First-principles data

compound & case & method & remark & result \\
\hline
SiIN(CH$_3$)$_2$(ads) → N(CH$_3$)$_2$(ads) + SiI(ads) on hexagonal MoSi$_2$(10$\bar{1}$1) (Si termination) & - & harmonic transition-state theory on r²SCAN+rVV10//rev-vdW-DF2 & the same calculation in rev-vdW-DF2 missed its lab check on barriers & decadic logarithm of the forward rate coefficient in s⁻¹ at 200 °C 7.2; decadic logarithm of the forward rate coefficient in s⁻¹ at 300 °C 8.3; decadic logarithm of the forward rate coefficient in s⁻¹ at 400 °C 9.0; log₁₀(k_−1/s⁻¹), reverse step, per site with θ = 1 for each reacting adsorbate, T = 300 °C 6.2 \\
elementary step SiH$_2$N(C(CH$_3$)(NCH(CH$_3$)$_2$))(CH(CH$_3$)$_2$)* → SiH$_2$* + iPr-AMD* over Co(0001) & iPr-amd: N,N'-diisopropylacetamidinate & harmonic transition-state theory on r²SCAN+rVV10//rev-vdW-DF2 & the same calculation in rev-vdW-DF2 missed its lab check on barriers; its magnetic state may differ from rev-vdW-DF2's; the barrier may be far too high, as the path may not begin at the reactant's lowest pose; further bonds break past the saddle & decadic logarithm of the forward rate coefficient in s⁻¹ at 200 °C 0.9; decadic logarithm of the forward rate coefficient in s⁻¹ at 300 °C 2.8; decadic logarithm of the forward rate coefficient in s⁻¹ at 400 °C 4.2; log₁₀(k_−1/s⁻¹), reverse step, per site with θ = 1 for each reacting adsorbate, T = 300 °C 1.9 \\
SiI(CH$_3$)$_3$(a) → Si(CH$_3$)$_3$(a) + I(a) on the Cu(111) facet & - & harmonic transition-state theory on RPBE//rev-vdW-DF2 & the reactant is unbound in this method, so this means little & decadic logarithm of the forward rate coefficient in s⁻¹ at 200 °C 1.8; decadic logarithm of the forward rate coefficient in s⁻¹ at 300 °C 3.6; decadic logarithm of the forward rate coefficient in s⁻¹ at 400 °C 4.9 \\
reaction Ir(EtCp)(chd)* + O* → Ir(cyclo[CH2CHCHCHCHCH])(EtCp)* + OH* on Ir(111) & chd: 1,3-cyclohexadiene & harmonic transition-state theory on optB88-vdW//rev-vdW-DF2 & the same calculation in rev-vdW-DF2 missed its lab check on barriers & log10 of the forward rate constant in s⁻¹ at 200 °C, per site at unit coverages 1.4; log10 of the forward rate constant in s⁻¹ at 300 °C, per site at unit coverages 3.6; log10 of the forward rate constant in s⁻¹ at 400 °C, per site at unit coverages 5.2; log₁₀(k_−1/s⁻¹), reverse step, per site with θ = 1 for each reacting adsorbate, T = 300 °C -15.4 \\
surface reaction MoOCl$_4$_ads → MoOCl$_3$_ads + Cl_ads on Mo(110) with 7.1 × 10¹⁴ cm⁻² of preadsorbed CH$_3$ & slab cell with a surface area of 1.12 nm² & harmonic transition-state theory on optB88-vdW//rev-vdW-DF2 & the same calculation in rev-vdW-DF2 missed its lab check on clean surfaces' barriers; the layer rearranges into a higher form than its reference, and a lower one may exist; the barrier may be too high, as the path starts above the reactants' lowest state; may be too fast, as any rise to the separated fragments isn't counted & decadic logarithm of the forward rate coefficient in s⁻¹ at 200 °C 3.5; decadic logarithm of the forward rate coefficient in s⁻¹ at 300 °C 5.2; decadic logarithm of the forward rate coefficient in s⁻¹ at 400 °C 6.3 \\
reaction Ru(cymene)* → Ru(cyclo[C(CH(CH2)(CH3))CHCHC(CH3)CHCH])* + H* on Ru(10-15) & cymene: p-cymene & harmonic transition-state theory on r²SCAN+rVV10//rev-vdW-DF2 & the same calculation in rev-vdW-DF2 missed its lab check on barriers & decadic logarithm of the forward rate coefficient in s⁻¹ at 200 °C 9.4; decadic logarithm of the forward rate coefficient in s⁻¹ at 300 °C 10.0; decadic logarithm of the forward rate coefficient in s⁻¹ at 400 °C 10.5; log₁₀(k_−1/s⁻¹), reverse step, per site with θ = 1 for each reacting adsorbate, T = 300 °C 5.5 \\
Al(CH$_3$)Cl$_2$_ads → Al(CH$_3$)Cl_ads + Cl_ads on aluminum-terminated Al$_3$Ti(110) & - & harmonic transition-state theory on r²SCAN+rVV10//rev-vdW-DF2 & the same calculation in rev-vdW-DF2 missed its lab check on barriers & decadic logarithm of the forward rate coefficient in s⁻¹ at 200 °C 10.1; decadic logarithm of the forward rate coefficient in s⁻¹ at 300 °C 10.5; decadic logarithm of the forward rate coefficient in s⁻¹ at 400 °C 10.9; log₁₀(k_−1/s⁻¹), reverse step, per site with θ = 1 for each reacting adsorbate, T = 300 °C 12.1; log10 of the reactive sticking probability at 300 °C 0.0 \\
reaction Rh(cod)(Cp)* → Rh(Cp)* + cod* on Rh(111) precovered with 3.8 NH per nm² & 1.57 nm² cell, cod: 1,5-cyclooctadiene & harmonic transition-state theory on r²SCAN+rVV10//rev-vdW-DF2 & the same calculation in rev-vdW-DF2 missed its lab check on clean surfaces' barriers; the energy of spin polarization is rev-vdW-DF2's; DFT didn't follow the whole path; the slab's lower magnetic state isn't used; may be too fast, as any rise to the separated fragments isn't counted & decadic logarithm of the forward rate coefficient in s⁻¹ at 200 °C -4.4; decadic logarithm of the forward rate coefficient in s⁻¹ at 300 °C -1.2; decadic logarithm of the forward rate coefficient in s⁻¹ at 400 °C 1.0; common logarithm of the reaction probability per surface collision from the gas phase at 300 °C, layer blocking not included -8.6 \\
reaction Ti(N(CH3)2)(Cp)* → Ti(N(CH3)2)* + (Cp)* on Si-terminated TiSi(210) (axes b < c < a) & - & harmonic transition-state theory on RPBE//rev-vdW-DF2 & - & decadic logarithm of the forward rate coefficient in s⁻¹ at 200 °C -8.9; decadic logarithm of the forward rate coefficient in s⁻¹ at 300 °C -5.0; decadic logarithm of the forward rate coefficient in s⁻¹ at 400 °C -2.2; log₁₀(k_−1/s⁻¹), reverse step, per site with θ = 1 for each reacting adsorbate, T = 300 °C 6.0 \\
SiF$_3$CH$_3$_ads → SiF$_2$CH$_3$_ads + F_ads on silicon-terminated CoSi$_2$(111) & - & harmonic transition-state theory on RPBE//rev-vdW-DF2 & the reactant is unbound in this method, so this means little & decadic logarithm of the forward rate coefficient in s⁻¹ at 200 °C -2.9; decadic logarithm of the forward rate coefficient in s⁻¹ at 300 °C -0.3; decadic logarithm of the forward rate coefficient in s⁻¹ at 400 °C 1.5 \\
surface reaction [W(CH$_3$C(CH$_2$)(CH$_3$)N)((CH$_3$)$_3$CN)]_ad → [W((CH$_3$)$_3$CN)]_ad + [CH$_3$C(CH$_2$)(CH$_3$)N]_ad on the (110) facet of W & - & harmonic transition-state theory on r²SCAN+rVV10//rev-vdW-DF2 & the same calculation in rev-vdW-DF2 missed its lab check on barriers; a ligand is bound by another atom than usual & decadic logarithm of the forward rate coefficient in s⁻¹ at 200 °C 3.6; decadic logarithm of the forward rate coefficient in s⁻¹ at 300 °C 5.5; decadic logarithm of the forward rate coefficient in s⁻¹ at 400 °C 6.9 \\
the reaction SiCl2N(CH3)2* → SiClN(CH3)2* + Cl* on Si-terminated NbSi2(10-12) & - & harmonic transition-state theory on optB88-vdW//rev-vdW-DF2 & the same calculation in rev-vdW-DF2 missed its lab check on barriers & decadic logarithm of the forward rate coefficient in s⁻¹ at 200 °C 7.1; decadic logarithm of the forward rate coefficient in s⁻¹ at 300 °C 8.1; decadic logarithm of the forward rate coefficient in s⁻¹ at 400 °C 8.9; log₁₀(k_−1/s⁻¹), reverse step, per site with θ = 1 for each reacting adsorbate, T = 300 °C 6.1 \\